Computed values

r2SCAN+rVV10 run on (NO2)RuF6 (Cmmm) finished: 2p orbital population per F atom (occupied states) = 5.5, occupied F 2p band center relative to the valence band maximum = -2.86 eV